First-principles data

NaBaSF in P4/nmm
functional: optB88-vdW
mean electron effective mass: 0.38 electron masses

Ga5In3P8 in P3m1
functional: EV93
mean electron effective mass: 0.21 electron masses

MgCd2ZnS4 in Pmm2
functional: DFT-PBEsol
mean electron effective mass: 0.17 electron masses

Cd2Ge2PAs3 in C2
functional: DFT-HSE06
mean electron effective mass: 0.05 electron masses

CsCaAs in P4/nmm
functional: mBEEF
mean electron effective mass: 0.27 electron masses

CdMnSe2 in Pmm2
functional: DFT-r2SCAN
remark: not the ground state
mean electron effective mass: 0.09 electron masses

magnesium boronitride (Mg3BN3) in P4/mmm
functional: optB88-vdW
remark: doubtful: the gap is so narrow that the bands may be inverted
mean electron effective mass: 0.24 electron masses

AgRhS2 in R-3m
functional: DFT-r2SCAN
mean electron effective mass: 0.30 electron masses

Na2Tl3Br5 in C2/m
functional: DFT-r2SCAN
remark: doubtful
mean electron effective mass: 0.47 electron masses

Rb2NaRhI4Br2 in C2/m
functional: DFT (LDA)
mean electron effective mass: 0.73 electron masses

Rb2KNaAu4Se2S2 in Imm2
functional: PBEsol+D3
mean electron effective mass: 0.35 electron masses

Sr2CrNbO6 in C2/m
functional: DFT-r2SCAN
remark: not the ground state
mean electron effective mass: 0.63 electron masses